- Ca2Rh4InSb3 (C222), Sb-site Ge (5-fold site), substituted fraction x = 1/9: r2SCAN+SOC density of electronic states g(E) within roughly 0.4 eV on either side of the Fermi level 0.547 states/eV per atom
- Ce3AlN (Pm-3m), Al-site Pb, substituted fraction x = 1/7: r²SCAN density of electronic states g(E) within roughly 0.4 eV on either side of the Fermi level 1.433 states/eV per atom, spin polarisation near the Fermi level 55.68 %, total spin moment ms of the cell 20.01 μ_B, maximum spin magnetic moment on a single atom 0.820 μ_B
- L10 NiFe, Fe-site In, substituted fraction x = 1/16: r2SCAN+rVV10 density of electronic states g(E) within roughly 0.4 eV on either side of the Fermi level 0.617 states/eV per atom, spin polarisation near the Fermi level -53.18 %, total spin moment ms of the cell 53.05 μ_B, maximum spin magnetic moment on a single atom 3.023 μ_B
- ordered TaSe0.25S1.75 (R3m): rVV10 density of electronic states g(E) within roughly 0.4 eV on either side of the Fermi level 0.475 states/eV per atom, shear modulus (VRH average) 22.33 GPa, Hill-averaged Young's modulus 57.57 GPa, highest Gamma-point phonon wavenumber of the calculated cell 353.9 cm^-1, mixing enthalpy with respect to R-3m TaSe2 and R-3m TaS2 0.482 meV/atom, Poisson's ratio (Hill) 0.289